- diamond cubic Si (space group Fd-3m), Ge on Si's site next to interstitial H, charge -1, C3v symmetry: RPBE at r2SCAN's lattice H-Si bond distance at the defect in the 64-site cell with one k-point 1.647 Å
- zinc-blende SiGe, hydrogen-phosphorus pair (Hᵢ–P(Ge)), C_3v configuration, 0 charge state, in the ordered alloy: PBEsol at r2SCAN's lattice H-Si bond distance at the defect in the 64-site cell with one k-point 1.587 Å, average P–Si bond length (3 bonds of the defect P, 64-site supercell, single k-point) 2.325 Å
- 4H-SiC (space group P63mc), Cl on C's site next to interstitial H, 4H polytype, charge +2, Cs symmetry: r2SCAN meta-GGA (remark: the structure may be metastable in r2SCAN) bond length r(H–Si) in the defect centre 1.470 Å, total spin moment m_spin 0 μB